{"compound": "NbV2Se4", "space_group": "C2/m", "method": "DFT (r2SCAN)", "largest spin magnetic moment in an atom-centered sphere [μ_B]": 1.98}
{"compound": "B2 cobalt monoaluminide", "space_group": "No. 221", "method": "DFT (r2SCAN)", "largest spin magnetic moment in an atom-centered sphere [μ_B]": 0.59}
{"compound": "Na2MnP5O15", "space_group": "No. 11", "method": "r2SCAN+U", "largest spin magnetic moment in an atom-centered sphere [μ_B]": 3.37, "min E(other magnetic orders) − min E(altermagnetic orders) [meV per magnetic atom]": -2.9}
{"compound": "MgRuTaO6", "space_group": "No. 102", "method": "DFT (r2SCAN)", "largest spin magnetic moment in an atom-centered sphere [μ_B]": 1.54, "min E(other magnetic orders) − min E(altermagnetic orders) [meV per magnetic atom]": -37}
{"compound": "CuCd2F8", "space_group": "No. 12", "method": "DFT (r2SCAN)", "largest spin magnetic moment in an atom-centered sphere [μ_B]": 0.64}
{"compound": "tetragonal perovskite Bi2ZnVO6", "method": "r2SCAN+U", "largest spin magnetic moment in an atom-centered sphere [μ_B]": 0.71}
{"compound": "La2Co3IrAs4", "space_group": "P-4m2", "method": "DFT (r2SCAN)", "largest spin magnetic moment in an atom-centered sphere [μ_B]": 1.41}
{"compound": "Ti6VSb2", "space_group": "No. 189", "method": "DFT (r2SCAN)", "largest spin magnetic moment in an atom-centered sphere [μ_B]": 0.51}
{"compound": "AgCuPu2O8", "space_group": "P-1", "method": "r2SCAN+U", "largest spin magnetic moment in an atom-centered sphere [μ_B]": 1.99}
{"compound": "NaCrGeS3", "space_group": "No. 11", "method": "r2SCAN+rVV10", "largest spin magnetic moment in an atom-centered sphere [μ_B]": 2.72}
{"compound": "Li4IrO5", "space_group": "No. 2", "method": "DFT (r2SCAN)", "largest spin magnetic moment in an atom-centered sphere [μ_B]": 1.06}
{"compound": "Fe2ZnC", "space_group": "No. 166", "method": "DFT (r2SCAN)", "largest spin magnetic moment in an atom-centered sphere [μ_B]": 1.67}
{"compound": "AgPd2F5", "space_group": "C2/m", "method": "DFT (r2SCAN)", "largest spin magnetic moment in an atom-centered sphere [μ_B]": 1.36, "min E(other magnetic orders) − min E(altermagnetic orders) [meV per magnetic atom]": -8.1}
{"compound": "honeycomb sodium iridate", "method": "DFT (r2SCAN)", "largest spin magnetic moment in an atom-centered sphere [μ_B]": 0.45, "measured": "ordered moment = 0.22 μB (for Ir, zigzag order, neutron diffraction)"}
{"compound": "Rb2PaI2Br4", "space_group": "No. 139", "method": "r2SCAN+rVV10", "largest spin magnetic moment in an atom-centered sphere [μ_B]": 0.96}
{"compound": "Cs2Y2UTe6", "space_group": "No. 12", "method": "r2SCAN+rVV10", "largest spin magnetic moment in an atom-centered sphere [μ_B]": 2.16}
{"compound": "MgCo2Si", "space_group": "No. 123", "method": "DFT (r2SCAN)", "largest spin magnetic moment in an atom-centered sphere [μ_B]": 0.65}
{"compound": "Ca2Mo3O8", "space_group": "No. 186", "method": "r2SCAN+U", "largest spin magnetic moment in an atom-centered sphere [μ_B]": 1.12, "min E(other magnetic orders) − min E(altermagnetic orders) [meV per magnetic atom]": -1.9}
{"compound": "Ti6CoN", "space_group": "No. 2", "method": "DFT (r2SCAN)", "largest spin magnetic moment in an atom-centered sphere [μ_B]": 1.21}
{"compound": "MnNiSi2", "space_group": "No. 4", "method": "DFT (r2SCAN)", "largest spin magnetic moment in an atom-centered sphere [μ_B]": 1.69, "min E(other magnetic orders) − min E(altermagnetic orders) [meV per magnetic atom]": -160}
{"compound": "ScCoAl", "space_group": "No. 189", "method": "DFT (r2SCAN)", "largest spin magnetic moment in an atom-centered sphere [μ_B]": 1.01, "average spin splitting in the highest 1 eV of occupied states [eV]": 0.011, "mean spin-splitting energy over the first 1 eV of the unoccupied bands [eV]": 0.007, "maximum current spin polarization [%]": 0.0}
{"compound": "IrMoO6", "space_group": "No. 14", "method": "DFT (r2SCAN)", "largest spin magnetic moment in an atom-centered sphere [μ_B]": 0.56, "average spin splitting in the highest 1 eV of occupied states [eV]": 0.014, "mean spin-splitting energy over the first 1 eV of the unoccupied bands [eV]": 0.012}
{"compound": "CsCm(SeO4)2", "space_group": "No. 147", "method": "DFT (r2SCAN)", "largest spin magnetic moment in an atom-centered sphere [μ_B]": 6.41}
{"compound": "Ti3PO2", "space_group": "No. 164", "method": "DFT (r2SCAN)", "largest spin magnetic moment in an atom-centered sphere [μ_B]": 0.81}
{"compound": "AgCu2F6", "space_group": "P21/c", "method": "r2SCAN+U", "largest spin magnetic moment in an atom-centered sphere [μ_B]": 0.78, "min E(other magnetic orders) − min E(altermagnetic orders) [meV per magnetic atom]": -2.0}
{"compound": "MgPuN2", "space_group": "No. 12", "method": "DFT (r2SCAN)", "largest spin magnetic moment in an atom-centered sphere [μ_B]": 3.58}
{"compound": "La2Fe2O5S2", "space_group": "No. 12", "method": "DFT (r2SCAN)", "largest spin magnetic moment in an atom-centered sphere [μ_B]": 3.48}
{"compound": "TlPuI4", "space_group": "No. 12", "method": "r2SCAN+rVV10", "largest spin magnetic moment in an atom-centered sphere [μ_B]": 4.92}
{"compound": "Mn3Se4", "space_group": "No. 2", "method": "DFT (r2SCAN)", "largest spin magnetic moment in an atom-centered sphere [μ_B]": 4.22}
{"compound": "BaSr2MnSe4", "space_group": "No. 63", "method": "r2SCAN+rVV10", "largest spin magnetic moment in an atom-centered sphere [μ_B]": 4.18}
{"compound": "Na3PuO4", "space_group": "No. 65", "method": "r2SCAN+U", "largest spin magnetic moment in an atom-centered sphere [μ_B]": 2.70}
{"compound": "Ni3Cu", "space_group": "No. 123", "method": "DFT (r2SCAN)", "largest spin magnetic moment in an atom-centered sphere [μ_B]": 0.82}